## Ni3AlO6 (P-3m1)
r²SCAN, with independent particles results
Im(ñ) of the film at 365 nm: 1.17
n_film(365 nm): 2.19